Calculated properties

According to DFT (PBEsol), substitutional Sn on the Pd site at the 1/2⟨110⟩ edge dislocation in Pd (space group #225) (Burgers vector b = 1/2⟨110⟩, ξ = ⟨112⟩, glide on (111), linear defect density of 1 per 9.5 Å) has a distance from Sn to its nearest atom (in the bulk) of 2.75 Å and a Löwdin charge of Sn (in the bulk) of -0.17 e.